{"compound": "a-Si3N4 with 4.3 NH2/nm² and 4.3 NH/nm²", "system": "C atom (in C4F5; bonded to 2 C and F; C-C 1.33 to 1.43 Å, C-F 1.37 Å) of reacted hexafluorobutadiene (split into C4F5 (on N) and F (on Si)), at a coverage of 0.86/nm²", "method": "r²SCAN ΔSCF on r²SCAN+rVV10 geometries", "remark": "its lab check passed, but had no case like this; one small patch, and a learned potential made the glass; the surface is metastable, as it has a lower form; other products may be lower; less sure, as electrons probably drifted into a level that the hole pulls down", "binding energy Eb of the carbon 1s level with respect to the vacuum level of the surface without adsorbates (calibrated to one measured line) [eV]": 291.48}
{"compound": "gaseous (cyclopentadienyl)tris(dimethylamido)titanium (TiCp(NMe2)3)", "system": "C atom (bonded to 3 H and N; one of 6 alike), isolated molecule", "method": "r²SCAN ΔSCF on r²SCAN+rVV10 geometries", "C 1s BE (vs. E_vac, one-point calibration to experiment) [eV]": 290.66, "C 1s XPS peak shift in binding energy, referenced to C with 4 bonded H neighbours in CH4 vapour [eV]": -0.18, "initial-state C 1s chemical shift referenced to C bonded to 4 H atoms in the free CH4 molecule [eV]": 0.85, "C 1s final-state shift (screening part only) vs. C bonded to 4 H in CH4(g) [eV]": -1.03}
{"compound": "amorphous SiO2 with 4.1 OH per nm²", "system": "C atom (in a molecule with no bond to the surface; bonded to 2 H, C and S) of intact adsorbed BuSH, coverage 0.69 per nm²", "method": "HSE06 ΔSCF on r²SCAN+rVV10 geometries", "remark": "its lab check passed, but had no case like this; one small patch, and a learned potential made the glass; the surface is metastable, as it has a lower form", "binding energy Eb of the carbon 1s level with respect to the vacuum level of the surface without adsorbates (calibrated to one measured line) [eV]": 291.33}
{"compound": "am-InGaZnO4 with a surface OH concentration of 6.9 per nm²", "system": "C atom (in CH3; bonded to 3 H, and to Ga of the surface) of reacted AlMe3 (split into C2H6Al (on O) and CH3 (on Ga)), at a coverage of 0.86/nm²", "method": "HSE06 ΔSCF on r²SCAN+rVV10 geometries", "remark": "its lab check passed, but had no case like this; one small patch, and a learned potential made the glass; the surface is metastable, as it has a lower form; other products may be lower", "binding energy Eb of the carbon 1s level with respect to the vacuum level of the surface without adsorbates (calibrated to one measured line) [eV]": 288.56}
{"compound": "unpassivated silicon (100) in the p(2×2) tilted-dimer structure", "system": "C atom (bonded to 3 H and Si; one of 3 alike) of intact adsorbed SiMe3F, at a coverage of 0.85/nm²", "method": "HSE06 ΔSCF on r²SCAN+rVV10 geometries", "remark": "its lab check passed, but had no case like this; at best metastable, as a reacted form is lower", "binding energy Eb of the carbon 1s level with respect to the vacuum level of the surface without adsorbates (calibrated to one measured line) [eV]": 289.93}
{"compound": "clean RuAl(110) slab", "system": "C atom (bonded to 2 C and O, and to Ru of the surface; one of 2 alike) of intact adsorbed acetylacetone (enol), at a coverage of 1.00/nm²", "method": "r²SCAN ΔSCF on r²SCAN+rVV10 geometries", "remark": "its lab check passed, but had no case like this", "C 1s core-level binding energy (CLBE, Fermi-level reference, aligned to one measured peak) [eV]": 285.88}
{"compound": "Si0.5Ge0.5(100)-(2×1):H with one H per dimer atom", "system": "C atom (in C9H24HfN3; bonded to 3 H and C; one of 3 alike) of the adsorbed product of the step Si-H* + Hf(NEtMe)4 → Si-Hf(NEtMe)3* + HNEtMe, at a coverage of 0.82/nm²", "method": "HSE06 ΔSCF on r²SCAN+rVV10 geometries", "remark": "its lab check passed, but had no case like this; one random arrangement of the alloy; the product may have lower forms", "binding energy Eb of the carbon 1s level with respect to the vacuum level of the surface without adsorbates (calibrated to one measured line) [eV]": 289.86}
{"compound": "H_fcc/Ru(0001) at θ_H = 1", "system": "C atom (in C2H3; bonded to H and C, and to 3 Ru of the surface) of reacted C2H2 (turned into C2H3 (with H from the slab, on Ru)), at a coverage of 0.99/nm²", "method": "RPBE ΔSCF on r²SCAN+rVV10 geometries", "remark": "other products may be lower", "C 1s core-level binding energy (CLBE, Fermi-level reference, aligned to one measured peak) [eV]": 283.97}
{"compound": "gaseous trimethylgallium (GaMe3)", "system": "C atom (bonded to 3 H and Ga; one of 3 alike), free molecule", "method": "PBEsol ΔSCF on r²SCAN+rVV10 geometries", "remark": "its lab check passed, but lacked some of these elements", "C 1s BE (vs. E_vac, one-point calibration to experiment) [eV]": 289.67, "C 1s XPS peak shift in binding energy, referenced to C with 4 bonded H neighbours in CH4 vapour [eV]": -1.17}
{"compound": "bare InP(110)", "system": "C atom (in CH3; bonded to 3 H, and to In of the surface) of reacted GaMe3 (split into C2H6Ga (on P) and CH3 (on In)), coverage 0.68 per nm²", "method": "PBEsol ΔSCF on r²SCAN+rVV10 geometries", "remark": "its lab check passed, but had no case like this; other products may be lower", "binding energy Eb of the carbon 1s level with respect to the vacuum level of the surface without adsorbates (calibrated to one measured line) [eV]": 288.00}
{"compound": "am-Al2O3 with a surface OH concentration of 7.2 per nm²", "system": "C atom (bonded to 2 O and C) of intact adsorbed EtCOOH, at a coverage of 0.90/nm²", "method": "HSE06 ΔSCF on r²SCAN+rVV10 geometries", "remark": "one small patch, and a learned potential made the glass; the surface is metastable, as it has a lower form; less sure, as electrons probably drifted into a level that the hole pulls down", "binding energy Eb of the carbon 1s level with respect to the vacuum level of the surface without adsorbates (calibrated to one measured line) [eV]": 295.24}
{"compound": "bare Cu(111)", "system": "C atom (in CO; bonded to O, and to 3 Cu of the surface) of reacted COS (split into CO (on Cu) and S (on Cu)), coverage 1.14 per nm²", "method": "r²SCAN ΔSCF on r²SCAN+rVV10 geometries", "remark": "its lab check passed, but had no case like this; other products may be lower", "C 1s core-level binding energy (CLBE, Fermi-level reference, aligned to one measured peak) [eV]": 285.67}
{"compound": "clean C54-TiSi2(001) slab", "system": "C atom (bonded to 3 H and C) of intact adsorbed C2H6, at a coverage of 0.64/nm²", "method": "RPBE ΔSCF on r²SCAN+rVV10 geometries", "remark": "its lab check passed, but had no case like this; the thin slab distorts; the surface is metastable, as it has a lower form", "C 1s core-level binding energy (CLBE, Fermi-level reference, aligned to one measured peak) [eV]": 285.55}
{"compound": "hydroxylated m-HfO2(001) at a bridging OH coverage of 7.6 nm⁻²", "system": "C atom (in C6H18HfN3; bonded to 3 H and N; one of 6 alike) of the adsorbed product of the step O-H* + Hf(NMe2)4 → O-Hf(NMe2)3* + HNMe2, at a coverage of 0.95/nm²", "method": "r²SCAN ΔSCF on r²SCAN+rVV10 geometries", "remark": "its lab check passed, but had no case like this; the product may have lower forms", "binding energy Eb of the carbon 1s level with respect to the vacuum level of the surface without adsorbates (calibrated to one measured line) [eV]": 290.45}
{"compound": "Mo(110)-(2×1)-O (θ = 1/2, 3-fold hollow sites)", "system": "C atom (bonded to O and W, and to 3 Mo of the surface) of intact adsorbed W(CO)6, at a coverage of 0.89/nm²", "method": "r²SCAN ΔSCF on r²SCAN+rVV10 geometries", "remark": "its lab check passed, but had no case like this; at best metastable, as a reacted form is lower", "C 1s core-level binding energy (CLBE, Fermi-level reference, aligned to one measured peak) [eV]": 284.43}
{"compound": "gaseous isopropoxodimethylindium (InMe2(OiPr))", "system": "C atom (bonded to 3 H and In; one of 2 alike), free molecule", "method": "HSE06 ΔSCF on r²SCAN+rVV10 geometries", "remark": "its lab check passed, but lacked some of these elements", "C 1s BE (vs. E_vac, one-point calibration to experiment) [eV]": 289.79, "C 1s XPS peak shift in binding energy, referenced to C with 4 bonded H neighbours in CH4 vapour [eV]": -1.05}
{"compound": "Ir(111), with a quarter layer of O in fcc hollows (2×2)", "system": "C atom (bonded to 3 H and C; one of 3 alike) of intact adsorbed GaEt3, coverage 0.98 per nm²", "method": "r²SCAN ΔSCF on r²SCAN+rVV10 geometries", "remark": "its lab check passed, but had no case like this; at best metastable, as a reacted form is lower", "C 1s core-level binding energy (CLBE, Fermi-level reference, aligned to one measured peak) [eV]": 283.35}
{"compound": "bare Rh(111)", "system": "C atom (in C8H10O2Ru; bonded to 3 C and Ru; one of 2 alike) of the adsorbed product of the step Ru(dmbd)(CO)3 → Ru(dmbd)(CO)2* + CO* (dmbd = 2,3-dimethylbutadiene), coverage 1.01 per nm²", "method": "RPBE ΔSCF on r²SCAN+rVV10 geometries", "remark": "its lab check passed, but had no case like this; the product may have lower forms; a charge-transfer final state, so the main line may lie higher", "C 1s core-level binding energy (CLBE, Fermi-level reference, aligned to one measured peak) [eV]": 284.43}
{"compound": "gaseous tetrakis(ethylmethylamido)titanium (Ti(NEtMe)4)", "system": "C atom (bonded to 3 H and C; one of 4 alike), free molecule", "method": "RPBE ΔSCF on r²SCAN+rVV10 geometries", "C 1s BE (vs. E_vac, one-point calibration to experiment) [eV]": 289.93, "C 1s XPS peak shift in binding energy, referenced to C with 4 bonded H neighbours in CH4 vapour [eV]": -0.91}
{"compound": "orthorhombic Hf0.5Zr0.5O2 between TiN(111) electrodes with 5.6 more O per nm²", "system": "added C atom (bonded to 3 Ti at 2.08 to 2.21 Å and 2 Hf at 2.12 to 2.24 Å; 1.4 Å outside the electrode's outer plane that the polarization points towards) at C on O's site (1.4 Å outside the electrode's outer plane that the polarization points towards) in a stack", "method": "PBEsol ΔSCF on r²SCAN geometries", "remark": "atoms' shifts narrowly missed their lab check; one small model of the interface; the oxide has a head-to-head domain wall; the oxide's binding energies are probably too high", "C 1s core-electron binding energy (CEBE) from the Fermi level, with one-line calibration to experiment [eV]": 282.46}